First-principles data

A neutral Co-on-Ta antisite in CuCo3WTa (R3m) (24-atom cell, from the pure elements) was studied in PET-OMat-S (machine-learned potential), where its defect formation energy equals 1.00 eV.